Simulation summary

the gas-phase dissociative ionization e⁻ + GeH2(OMe)2 → GeH(OMe)2⁺ + H + 2 e⁻ was studied in B2GP-PLYP-D3(BJ)//ωB97X-D3(BJ) (remark: not checked against measurements), where its E$_{th}$ (thermochemical, 0 K) equals 10.39 eV. Within PBE0-D3(BJ)//ωB97X-D3(BJ), the electron-induced cleavage of a free CF$_{3}$CH$_{2}$CF$_{3}$ molecule into neutral CF$_{3}$CH$_{2}$, the CF$_{3}$⁺ fragment ion and 2 outgoing electrons (parent molecule: 1,1,1,3,3,3-hexafluoropropane) is found to have an E$_{th}$ (thermochemical, 0 K) of 13.07 eV. Within PBE0-D3(BJ)//ωB97X-D3(BJ), the gas-phase dissociative electron attachment e⁻ + AuMe(PMe3) → AuMe⁻ + PMe3 (remark: not checked against measurements) is found to have an E$_{th}$ (thermochemical, 0 K) of 1.45 eV. Within PBE0-D3(BJ)//ωB97X-D3(BJ), O⁻ production by DEA to gas-phase MnO(OH)$_{2}$ with Mn(OH)$_{2}$ as the neutral fragment (remark: not checked against measurements; the double hybrid and the other functionals disagree) is found to have an E$_{th}$ (thermochemical, 0 K) of 1.62 eV. electron-impact cracking of Rh(O)H$_{2}$ gas to Rh(O)H⁺ + H + 2e⁻ was studied in CCSD(T)//ωB97X-D3(BJ) (remark: not checked against measurements; some of this molecule's thresholds have a large triples correction), where its E$_{th}$ (thermochemical, 0 K) equals 11.64 eV. Within B2GP-PLYP-D3(BJ)//ωB97X-D3(BJ), the gas-phase dissociative ionization e⁻ + GeEtCl3 → GeCl3 + C2H5⁺ + 2 e⁻ (remark: not checked against measurements) is found to have an E$_{th}$ (thermochemical, 0 K) of 11.35 eV. Within B2GP-PLYP-D3(BJ)//ωB97X-D3(BJ), Cl⁻ production by DEA to gas-phase AgCl(NH$_{3}$) with Ag(NH$_{3}$) as the neutral fragment (remark: not checked against measurements) is found to have an E$_{th}$ (thermochemical, 0 K) of 0.64 eV. Within PBE0-D3(BJ)//ωB97X-D3(BJ), the gas-phase dissociative ionization e⁻ + Si(OMe)3(OiPr) → Si(OMe)3 + OiPr⁺ (rearranged) + 2 e⁻ (remark: not checked against measurements) is found to have an E$_{th}$ (thermochemical, 0 K) of 10.77 eV. Within B2GP-PLYP-D3(BJ)//ωB97X-D3(BJ), the gas-phase dissociative electron attachment e⁻ + PH2Et → PH2⁻ + C2H5 (remark: not checked against measurements) is found to have an E$_{th}$ (thermochemical, 0 K) of 1.74 eV. the gas-phase dissociative electron attachment e⁻ + c-C4F7 → c-C4F6 + F⁻ (parent molecule: heptafluorocyclobutyl radical) was studied in r2SCAN-D4//ωB97X-D3(BJ) (remark: not checked against measurements), where its E$_{th}$ (thermochemical, 0 K) equals -0.79 eV. the gas-phase dissociative electron attachment e⁻ + GaMe(iBu) → GaMe + iBu⁻ was studied in B2GP-PLYP-D3(BJ)//ωB97X-D3(BJ) (remark: not checked against measurements), where its E$_{th}$ (thermochemical, 0 K) equals 1.31 eV. the gas-phase dissociative electron attachment e⁻ + TeEtCl → TeEt + Cl⁻ was studied in CCSD(T)//ωB97X-D3(BJ) (remark: not checked against measurements), where its E$_{th}$ (thermochemical, 0 K) equals -0.89 eV. Within B2GP-PLYP-D3(BJ)//ωB97X-D3(BJ), the process SiOCl(g) + e⁻ → SiCl(g) + O⁺(g) + 2e⁻ (remark: not checked against measurements) is found to have an E$_{th}$ (thermochemical, 0 K) of 19.25 eV. the gas-phase ion-pair formation e⁻ + Si(OEt)2 → Si(OEt)⁺ + OEt⁻ + e⁻ was studied in PBE0-D3(BJ)//ωB97X-D3(BJ) (remark: not checked against measurements), where its E$_{th}$ (thermochemical, 0 K) equals 9.26 eV. Within B2GP-PLYP-D3(BJ)//ωB97X-D3(BJ), the gas-phase dissociative ionization e⁻ + BBr2 → BBr + Br⁺ + 2 e⁻ (remark: not checked against measurements) is found to have an E$_{th}$ (thermochemical, 0 K) of 14.53 eV. dissociative electron capture by gaseous FeH(CO)$_{2}$ to give Fe(CO)$_{2}$⁻ and atomic hydrogen was studied in r2SCAN-D4//ωB97X-D3(BJ) (remark: not checked against measurements; a ground state's spin is unsure), where its E$_{th}$ (thermochemical, 0 K) equals 1.30 eV. Within ωB97M-V//ωB97X-D3(BJ), the process NbF$_{5}$(AsH$_{3}$)(g) + e⁻ → NbF$_{4}$(AsH$_{3}$)(g) + F⁺(g) + 2e⁻ (remark: not checked against measurements) is found to have an E$_{th}$ (thermochemical, 0 K) of 22.68 eV. the gas-phase dissociative ionization e⁻ + Co(allyl)(CO)3 → Co(allyl)(CO)2 + CO⁺ + 2 e⁻ was studied in r2SCAN-D4//ωB97X-D3(BJ) (remark: not checked against measurements), where its E$_{th}$ (thermochemical, 0 K) equals 15.18 eV. the gas-phase dissociative ionization e⁻ + SiMe2(NC4H8) → SiMe(NC4H8)⁺ + CH3 + 2 e⁻ (ligand: pyrrolidino) was studied in CCSD(T)//ωB97X-D3(BJ) (remark: not checked against measurements), where its E$_{th}$ (thermochemical, 0 K) equals 9.47 eV. Within CCSD(T)//ωB97X-D3(BJ), dissociative electron capture by gaseous POF$_{3}$ to give POF$_{2}$⁻ and atomic fluorine (remark: not checked against measurements) is found to have an E$_{th}$ (thermochemical, 0 K) of 2.84 eV. Within ωB97M-V//ωB97X-D3(BJ), the process CClBr$_{2}$(g) + e⁻ → CBr$_{2}$(g) + Cl⁺(g) + 2e⁻ (remark: not checked against measurements) is found to have an E$_{th}$ (thermochemical, 0 K) of 15.95 eV. Within B2GP-PLYP-D3(BJ)//ωB97X-D3(BJ), the gas-phase dissociative electron attachment e⁻ + MoCpMe(CO) → MoCp(CO)⁻ + CH3 (remark: not checked against measurements; a ground state's spin is unsure) is found to have an E$_{th}$ (thermochemical, 0 K) of 1.67 eV. the gas-phase ion-pair formation e⁻ + HfHF3 → HfHF2⁺ + F⁻ + e⁻ was studied in ωB97M-V//ωB97X-D3(BJ) (remark: not checked against measurements), where its E$_{th}$ (thermochemical, 0 K) equals 11.45 eV. Within CCSD(T)//ωB97X-D3(BJ), the gas-phase ion-pair formation e⁻ + GaMe(nBu) → Ga(nBu)⁺ + CH3⁻ + e⁻ (remark: not checked against measurements) is found to have an E$_{th}$ (thermochemical, 0 K) of 8.67 eV.